Simulation summary

Nb$_2$ZnAl$_3$ (P6$_3$/mmc, hexagonal)
functional: WC
density of states within about 0.4 eV of the Fermi level: 0.396 states/eV per atom